DFT results

Within DFT (PBEsol), the Σ3 (111)[1-10] symmetric tilt grain boundary in diamond-cubic Ge (remark: not checked against measurements) is found to have a grain-boundary energy, γ<sub>GB</sub> of 0.029 J m-2.